First-principles data

With SOGGA, we obtain for a (11-20)-oriented surface of rhombohedral CdHgO2 (R-3m, no. 166) (film 7.0 angstroms in thickness) an IP of 5.43 eV.
With DFT-HSE06, we obtain for a (001) film of PbF3 (about 9 Å thick, with Br for the outermost F) an IP of 8.22 eV.
With HISS, we obtain for a (11-20)-oriented surface of trigonal RaCa2As2 (P-3m1, no. 164) (film 4.9 angstroms in thickness) a calculated minimum direct band gap of 1.821 eV.
With DFT-HSE06, we obtain for substitutional N on the O site (NO) in anti-CdI2-type Ti2O (dopant: N, 11.1%) a N(E) within ~0.4 eV of E_F of 0.237 states/eV per atom.
Calculations on orthorhombic MgCdHg3Te5 (Imm2, no. 44) with DFT-r2SCAN yield a lattice parameter a of 4.645 Å, a lattice constant b of 4.645 Å, a unit-cell parameter c of 32.55 Å, a theoretical density of 6.508 g/cc, an avg. NN distance r_NN of 2.829 Å and a shortest interatomic distance of 2.796 Å.
With PBEsol+DMFT, we obtain for tetragonal Cu2InMnSe4 (I-42m, no. 121) a largest long-lived d-shell local moment in the paramagnetic state of 4.345 Bohr magnetons and a maximum equal-time d-shell moment of 4.409 Bohr magnetons.
Calculations on orthorhombic Mg4La2PdAu (Amm2, no. 38) with DFT-HSE06 yield a N(E) within ~0.4 eV of E_F of 0.490 states/eV per atom.
Calculations on a neutral B interstitial in NiAgCu6 (Pm) (32-atom cell) with DFT-r2SCAN yield a largest displacement of a host atom of 0.350 Å.
With PET-OMat-S (machine-learned potential), we obtain for substitutional Cr on the Mn site (CrMn) in monoclinic Mn2Fe4PdNi5 (P2/m, no. 10) (1 of 4 replaced) a substitutional energy of 0.16 eV.
Calculations on a neutral P monovacancy (VP) (site 1 of 2) in trigonal In3N2P (P3m1, no. 156) (36-atom supercell, elemental reference states) with DFT-PBEsol yield an E_form of 0.14 eV.
With DFT-r2SCAN, we obtain for the (100) surface of WCrB (Immm) (4.6 Å film) an avg. NN distance r_NN of 2.084 Å, a film thickness measured between the outermost atomic centers of 3.034 Å and a shortest interatomic distance of 1.818 Å.
Calculations on monoclinic Nb4MoW3B4 (Cm, no. 8) with DFT-r2SCAN yield a ΔE_f of -0.56 eV per atom.
With r2SCAN+D4, we obtain for Al substituting for Zn (site 1 of 2) in Sr2Zn2As3 (C2/m) (1 in 12) a calculated largest energy gap near the Fermi level of 0.275 eV and a calculated highest occupied to lowest unoccupied eigenvalue gap of 0.000 eV.
With rev-vdW-DF2, we obtain for a (100)-oriented surface of tetragonal LaPdCuSn2 (P4/nmm, no. 129) (film 4.5 angstroms in thickness) (remark: doubtful: it includes the strain energy of another functional's geometry) a surface energy of 0.99 J/m².
Calculations on Sn3SiO8 (P3) with r2SCAN-L (remark: doubtful: the cell and its end members may not have kept one structure) yield a formation energy referenced to the P6322 phases of SiO2 and SnO2 of 11.90 meV/atom.
Calculations on tetragonal CaSc4Ga5 (P4/mmm, no. 123) with DFT (LDA) (remark: doubtful: it includes the strain energy of another functional's geometry) yield a ΔE_f of -0.61 eV per atom.